{"compound": "Ca3AsF3", "space_group": "P21/m, monoclinic", "method": "LDA", "calculated bandgap [eV]": 0.42}